Simulation summary

CH3-terminated α-cristobalite SiO2(101) (4.9 Si-CH3/nm²), Sn atom (in C4H12N2Sn, which has no bond to the surface; bonded to 2 N) of reacted Sn(NMe2)4 (split into C7H21N3Sn (with CH3 from the slab, with no bond to the surface) and C2H6N (on Si)), adsorbed at an areal density of 0.61/nm²; r2SCAN+rVV10 (remark: other products may be lower); minimum bond distance r_min(Sn–N): 2.07 Å; largest bond length d(Sn–N): 2.09 Å; height z (z = 0 at the top heavy atom of the adsorbate-free surface): 2.4 Å
reduced-density amorphous InGaZnO4 (ρ = 5.24 g cm⁻³), O atom (bonded to 1 In and 2 Zn; 3.86 Å from the defect) at an O vacancy holding one H (charge +1; as H on metal; the missing O was bonded to 1 In, 1 Ga and 1 Zn; nearest metals In at 2.1 Å, Zn at 2.4 Å, Ga at 3.3 Å, In at 3.5 Å and Zn at 3.7 Å); r2SCAN (remark: such values missed their lab check; a learned potential made the glass; includes a lasting rearrangement of the glass); C_Q(¹⁷O): 2.57 MHz; EFG tensor asymmetry: 0.59